Simulation summary

crystal  case  theory  remark  result
slab of Ge(111) whose top-layer atoms are each capped with one H  etch step (*Ge)SiF3 + HF(g) + H2O(g) → *GeH + H2O(g) + SiF4(g) (HF breaking the last Si-Ge back bond, with H2O as the proton's relay), lateral cell size: 1.25 nm²  RPBE//r2SCAN+rVV10  r2SCAN+rVV10 missed its lab check on barriers; other bonds change too  E_act (adsorbed reactants → TS) 1.40 eV; ETS (relative to separated reactants) 1.20 eV; reverse activation barrier with respect to the adsorbed final state 2.23 eV
amorphous HfO₂ with a surface OH density of 6.7 nm⁻²  reaction O-H* + TiCl4 → O-TiCl3* + HCl (first ligand exchange), computational cell spanning 1.19 nm^2  rev-vdW-DF2//r2SCAN+rVV10  r2SCAN+rVV10 missed its lab check on barriers; a higher saddle may lie on the way; a lower path may exist; no saddle was found; one patch of a glass that a learned potential made  E_act (adsorbed reactants → TS) 1.12 eV
slab of Si(110) whose top-layer atoms are each capped with one F  etch step (*Si)(*SiF)SiF2 + HCl(g) → (*Si)SiClF2 + *SiHF (HCl breaking the Si-Si chain bond; once the site has reacted with 1 F2), lateral cell size: 1.25 nm²  HSE06-D3(BJ)//r2SCAN+rVV10 with a ωB97M-V cluster correction  r2SCAN+rVV10 missed its lab check on barriers  E_act (adsorbed reactants → TS) 1.93 eV; ETS (relative to separated reactants) 1.68 eV; reverse barrier height 2.16 eV; effective activation energy Ea,eff (greatest rise from any state to any later state) 1.93 eV
Si₀.₅Ge₀.₅(100)-(2×1) with its dimer atoms each bearing one Cl  etch step (*Ge)2SiCl2 + Cl(g) → (*Ge)SiCl3 + *Ge• (Cl• breaking the Si-Ge back bond, from the Si side; once the site has reacted with 1 Cl2), 1.22 nm² cell, Si site starting with 2.03 and 2.09 Å bonds to Cl and 2.37 and 2.43 Å bonds to Ge  rev-vdW-DF2//r2SCAN+rVV10  r2SCAN+rVV10 missed its lab check on barriers; a higher saddle may lie on the way; includes the strain of a crowded layer; one random arrangement of the alloy; semilocal DFT tends to lower or remove radicals' barriers; the path was followed in a higher electronic state; the saddle covers only a later part of the step; the saddle may be that of another motion  E(TS) − E(adsorbed state) 0.02 eV
β-Si₃N₄(0001) surface with 6.0 NH₂ and 6.0 NH groups per nm²  etch step (*N)2(*NH)SiF + HF(g) + HF(g) → (*N)(*NH)SiF2 + *NH + HF(g) (HF breaking the Si-N back bond (to *N), with a second HF as the proton's relay), in-plane supercell area: 1.50 nm2  ωB97M-V//r2SCAN+rVV10 with a CCSD(T) cluster correction  r2SCAN+rVV10 missed its lab check on barriers; a barrierless path may exist; a higher saddle may lie on the way; the saddle covers only part of the step  E(TS) − E(adsorbed state) 1.46 eV; ETS relative to the separated reactants 0.10 eV; reverse barrier height referenced to the adsorbed products 0.26 eV
α-AlF3(01-12) at its sixfold site  ligand transfer F* + HBr → Br* + HF, which hands Br to a top Al atom (originally bonded to 6 F), 1.92 nm² cell  HSE06-D3(BJ)//r2SCAN+rVV10  r2SCAN+rVV10 missed its lab check on barriers; a higher saddle may lie on the way; a lower path may exist  E(TS) − E(adsorbed state) 1.19 eV; ETS relative to the separated reactants 0.27 eV; reverse barrier height referenced to the adsorbed products 1.41 eV; effective activation energy Ea,eff (largest uphill climb from any state to a later one, desorption included) 1.37 eV
α-cristobalite SiO₂(101) with a single-silanol density of 4.9 nm⁻²  reaction O-Zr(C5H5)(NMe2)2* + NH3 → O-Zr(NH2)(NMe2)2* + CpH (co-reactant's ligand exchange; following O-H* + ZrCp(NMe2)3 → O-Zr(C5H5)(NMe2)2* + HNMe2; the grafted Zr is bonded to one O of the surface), computational cell spanning 1.63 nm^2  HSE06-D3(BJ)//r2SCAN+rVV10  r2SCAN+rVV10 missed its lab check on barriers; a barrierless path may exist; a higher saddle may lie on the way  E_act (adsorbed reactants → TS) 1.67 eV; energy of the transition state with respect to the infinitely separated reactants 1.00 eV; reverse activation barrier Ea,r with respect to the adsorbed products 0.43 eV; maximum rise in energy from any state to a later one on the full reaction and desorption profile 1.81 eV
LiF (100) surface  ligand transfer F* + SiFCl3 → Cl* + SiF2Cl2, which hands Cl to a top Li atom (originally bonded to 5 F), in-plane supercell area: 1.18 nm2  RPBE//r2SCAN+rVV10  r2SCAN+rVV10 missed its lab check on barriers; a lower path may exist; the saddle may be that of another motion  E(TS) − E(adsorbed state) 0.88 eV; ETS relative to the separated reactants 1.15 eV; reverse barrier height referenced to the adsorbed products 0.94 eV; effective activation energy Ea,eff (largest uphill climb from any state to a later one, desorption included) 1.15 eV
(110) surface of tungsten carrying 0.9 F per nm² on the terrace  etch step *WO2F + *F → WO2F2(g) (the W is an adatom, and takes F from the terrace), in-plane supercell area: 1.13 nm2  RPBE//r2SCAN+rVV10  not checked against measurements; a higher saddle may lie on the way; the saddle may be that of another motion  barrier height 0.09 eV; reverse barrier height referenced to the adsorbed products 0.12 eV; effective activation energy Ea,eff (largest uphill climb from any state to a later one, desorption included) 2.51 eV
bare GaN film surface, (10-10) orientation  reaction H2 → H* + H* (dissociative adsorption), 0.99 nm² simulation cell  ωB97M-V//r2SCAN+rVV10  r2SCAN+rVV10 missed its lab check on barriers  barrier height referenced to the adsorbed state 0.24 eV; TS energy vs. separated reactants 0.06 eV; activation energy of the reverse reaction 1.58 eV; ΔE‡_overall, largest rise from any state to a subsequent one 0.24 eV
LaF₃ (0001) surface  ligand transfer F* + AlCl3 → Cl* + AlFCl2, which hands Cl to a top La atom (originally bonded to 9 F), in-plane supercell area: 1.33 nm2  RPBE//r2SCAN+rVV10  r2SCAN+rVV10 missed its lab check on barriers; a higher saddle may lie on the way; a lower path may exist  E(TS) − E(adsorbed state) 1.02 eV; ETS relative to the separated reactants -0.03 eV; reverse barrier height referenced to the adsorbed products 1.60 eV; effective activation energy Ea,eff (largest uphill climb from any state to a later one, desorption included) 1.48 eV
hydroxylated wurtzite ZnO(0001) surface with a bridging OH density of 5.6 nm⁻²  reaction OH* + tBuOH → OtBu* + H2O (surface group's replacement), 1.08 nm² simulation cell  r2SCAN+rVV10  not checked against measurements; no saddle was found; the barrier from the intact adsorbed state is unknown; the polar slab has an unscreened field; the product isn't quite the equation's  forward barrier from the beginning of the reaction path 0.00 eV; maximum uphill energy along the full pathway through desorption, from any state to any later one 1.38 eV
glassy GeSe  reaction Ge-Ge + H2S → Ge-SH + H-Ge of one molecule with one Ge-Ge bond, typical homopolar bond of 2.6 Å, target Ge with 3 Se and 1 Ge neighbours, departing Ge with 2 Se and 1 Ge making 94° and 103° with the bond  PBE0-D3(BJ) on r2SCAN+rVV10 geometries  barely checked against measurements; a learned potential made the glass; other bonds change too; probably about 0.2 eV too low, to judge by coupled cluster on molecules; includes the molecule's move from another atom, where it may react more easily; the attacked bond doesn't fully break  ETS − E(lowest state of the molecule beside the bond) 1.27 eV
glassy Hf₂Si₂O₅N₂  reaction Hf-O + NH3 → Hf-NH2 + H-O of one molecule with one Hf-O bond, at one representative 2.33 Å Hf–O bond, attacked Hf coordinated by 5 O and 2 N, leaving O by 1 Si and 2 Hf at 87° and 108° to that bond  r2SCAN+rVV10  barely checked against measurements; a learned potential made the glass; other bonds change too; probably about 0.2 eV too low, to judge by coupled cluster on molecules; the search is unsure in glasses with a metal; includes the molecule's move from another atom, where it may react more easily; the attacked bond doesn't fully break  ETS − E(lowest state of the molecule beside the bond) 1.43 eV
InF₃ (01-12) surface  ligand transfer F* + SnCl4 → Cl* + SnFCl3, which hands Cl to a top In atom (originally bonded to 6 F), in-plane supercell area: 1.17 nm2  r2SCAN+rVV10  this method missed its lab check on barriers; a higher saddle may lie on the way; a lower path may exist; the barrier may be largely the molecule's release from another site; the saddle may be that of another motion  E(TS) − E(adsorbed state) 1.19 eV; ETS relative to the separated reactants -0.46 eV; reverse activation barrier relative to an intermediate 0.56 eV
ZnF₂ (110) surface  ligand transfer F* + B(CH3)3 → CH3* + BF(CH3)2, which hands CH3 to a top Zn atom (originally bonded to 5 F), in-plane supercell area: 1.65 nm2  ωB97M-V//r2SCAN+rVV10  r2SCAN+rVV10 missed its lab check on barriers  E(TS) − E(adsorbed state) 1.10 eV; ETS relative to the separated reactants 0.30 eV; reverse barrier height referenced to the adsorbed products 0.47 eV; effective activation energy Ea,eff (largest uphill climb from any state to a later one, desorption included) 1.44 eV
stepped (000-1) surface of 4H-SiC (bilayer step height), all other surface sites capped by H  reaction H(g) + F* → HF(g) (abstraction by a radical) at a surface Si atom at a step's edge, with an H-terminated Si neighbour, 2.62 nm² supercell  ωB97M-V//r2SCAN+rVV10 with a CCSD(T) cluster correction  r2SCAN+rVV10 missed its lab check on barriers  barrier height referenced to the adsorbed state 2.03 eV; TS energy vs. separated reactants 2.04 eV; Eb,rev referenced to the adsorbed products 1.56 eV; maximum uphill energy along the full pathway through desorption, from any state to any later one 2.04 eV
clean (2×2)-reconstructed GaAs(111)A surface  reaction AsH3(g) → AsH2* + H* (dissociative adsorption; AsH2 goes to the Ga atom and H to the As atom) at two bonded surface atoms (bare Ga and bare As), 1.66 nm² simulation cell  HSE06-D3(BJ)//r2SCAN+rVV10  r2SCAN+rVV10 missed its lab check on barriers  barrier height referenced to the adsorbed state 1.09 eV; TS energy vs. separated reactants 0.54 eV; activation energy of the reverse reaction 1.17 eV; ΔE‡_overall, largest rise from any state to a subsequent one 1.09 eV
glassy La₂Si₂O₇  reaction Si-O + H2 → Si-H + H-O of one molecule with one Si-O bond, at a representative 1.63 Å Si–O bond, with the attacked Si coordinated by 4 O, and the leaving O by 1 Si and 2 La at 103° and 134° to that bond  r2SCAN on r2SCAN+rVV10 geometries  barely checked against measurements; a learned potential made the glass; other bonds change too; probably about 0.2 eV too low, to judge by coupled cluster on molecules; the search is unsure in glasses with a metal; the highest of 2 saddles; includes the molecule's move from another atom, where it may react more easily  ETS − E(lowest state of the molecule beside the bond) 2.15 eV
bare TiN film surface, (100) orientation  reaction SiCl4 → SiCl3* + Cl* (dissociative adsorption), 1.16 nm² simulation cell  rev-vdW-DF2//r2SCAN+rVV10  r2SCAN+rVV10 missed its lab check on barriers  barrier height referenced to the adsorbed state 0.14 eV; TS energy vs. separated reactants -1.77 eV; activation energy of the reverse reaction 0.40 eV
bare zinc-blende ZnS(110)  etch step *Zn + *SH + HBr(g) → *Zn-Br + H2S(g) (HBr turning SH into H2S; once the site has reacted with 1 HBr), 1.22 nm² cell  HSE06-D3(BJ)//r2SCAN+rVV10  not checked against measurements; a higher saddle may lie on the way; a lower path may exist; the barrier may be largely the molecule's release from another site; the saddle may be that of another motion  E(TS) − E(adsorbed state) 0.94 eV; ETS relative to the separated reactants 0.26 eV; reverse barrier height referenced to the adsorbed products 1.57 eV; effective activation energy Ea,eff (largest uphill climb from any state to a later one, desorption included) 1.07 eV
1 ML H on diamond(111), i.e. one H atom per top-layer C atom  etch step (*C)3CH + H(g) → (*C)2CH2 + *C• (H• breaking the C-C back bond), lateral cell size: 0.88 nm²  HSE06-D3(BJ)//r2SCAN+rVV10 with a CCSD(T) cluster correction  this method missed its lab check on barriers; a lower path may exist; semilocal DFT tends to lower or remove radicals' barriers  E_act (adsorbed reactants → TS) 2.32 eV; ETS (relative to separated reactants) 2.36 eV; reverse barrier height 0.64 eV; effective activation energy Ea,eff (greatest rise from any state to any later state) 2.36 eV
F-covered RuAl(110) (1.0 F/nm² on the terrace)  etch step *RuF3 + *F → RuF4(g) (the Ru is an adatom, and takes F from the terrace), in-plane supercell area: 1.00 nm2  r2SCAN+rVV10  not checked against measurements; a higher saddle may lie on the way; r2SCAN+rVV10's magnetism here may be an artefact  barrier height 1.23 eV